Simulation summary

Ga2Al4O8(O2) [Pnnm] was studied in DFT-HSE06, where its theoretical minimum direct band gap equals 5.72 eV and its theoretical band gap in the presence of spin-orbit coupling equals 5.66 eV. LaS₆Y₃ [P2₁/m, #11] was studied in DFT-HSE06, where its theoretical minimum direct band gap equals 1.88 eV and its theoretical band gap in the presence of spin-orbit coupling equals 1.87 eV. Within DFT-HSE06, Br₆LiSr₂Tl [R3, #146] is found to have a theoretical minimum direct band gap of 4.82 eV, a theoretical band gap in the presence of spin-orbit coupling of 4.55 eV and a theoretical lowest direct energy gap with spin–orbit effects of 4.58 eV. KO₃RbTi [P2₁/m, #11] was studied in DFT-HSE06, where its theoretical minimum direct band gap equals 5.28 eV and its theoretical band gap in the presence of spin-orbit coupling equals 5.28 eV. K₆Mo₄O₂₁U₂ [P-1, #2] was studied in DFT-HSE06, where its theoretical minimum direct band gap equals 4.19 eV, its theoretical band gap in the presence of spin-orbit coupling equals 3.80 eV and its theoretical lowest direct energy gap with spin–orbit effects equals 3.81 eV. Cs5GaBr6 [C2/m] was studied in DFT-HSE06, where its theoretical minimum direct band gap equals 4.91 eV and its theoretical band gap in the presence of spin-orbit coupling equals 4.88 eV. KLiZnH4 [P63] was studied in DFT-HSE06, where its theoretical minimum direct band gap equals 5.67 eV and its theoretical band gap in the presence of spin-orbit coupling equals 5.56 eV. CdF₈Li₂Pb [Cmmm, #65] was studied in DFT-HSE06, where its theoretical minimum direct band gap equals 4.57 eV, its theoretical band gap in the presence of spin-orbit coupling equals 3.98 eV and its theoretical lowest direct energy gap with spin–orbit effects equals 4.60 eV.